First-principles data

- second transition state in the aqueous cleavage of the Si-O bond of Si(OH)2-O in the ring Si(OH)2O(SiH2O) (a cluster model of strained SiO2) by HF2⁻ with NH4⁺, 3 further explicit waters, etchant at 1 mol/L, its parts already together, associative path; at this point: Si-O breaks and H transfer: ωB97M-V/SMD//B3LYP-D4 Si-O Wiberg bond order (bond to the leaving group) 0.29, intrinsic atomic orbital charge on the central Si 1.92 e, intrinsic atomic orbital charge on the leaving O -1.00 e
- first transition state in the aqueous cleavage of the Si-O bond of Si(CH3)3-OH (a cluster model of a low-k organosilicate) by OH⁻, 3 further explicit waters, etchant at 1 mol/L, associative path; at this point: Si-O forms: ωB97M-V/SMD//B3LYP-D4 Si-O Wiberg bond order (bond to the leaving group) 0.60, intrinsic atomic orbital charge on the central Si 1.55 e, intrinsic atomic orbital charge on the leaving O -0.96 e, Si-O Wiberg bond order (forming bond) 0.21
- the second transition state in the aqueous cleavage of the Si-O bond of SiF3-OTi(OH)3 (a cluster model of a silicate of Ti) by acid hydrolysis with H3O⁺, 3 further explicit waters, etchant at 1 mol/L, associative path; at this point: H transfer: ωB97M-V/SMD//B3LYP-D4 Si-O Wiberg bond order (bond to the leaving group) 0.68, intrinsic atomic orbital charge on the central Si 2.02 e, intrinsic atomic orbital charge on the leaving O -0.82 e
- second intermediate in the cleavage of the Si–O bond of the SiO2 cluster model Si(OH)2F-OSiH3 by HF2⁻ in aqueous solution, 2 further explicit waters, etchant at 1 mol/L, associative path; at this point: adduct: ωB97M-V/SMD//B3LYP-D4 Si-O Wiberg bond order (bond to the leaving group) 0.35, intrinsic atomic orbital charge on the central Si 1.96 e, intrinsic atomic orbital charge on the leaving O -0.88 e
- the second transition state in the aqueous cleavage of the Si-O bond of Si(OH)3-OH by water, 6 further explicit waters, in pure water, associative path; at this point: 2 H transfers: ωB97M-V/SMD//B3LYP-D4 Si-O Wiberg bond order (bond to the leaving group) 0.54, intrinsic atomic orbital charge on the central Si 1.87 e, intrinsic atomic orbital charge on the leaving O -0.89 e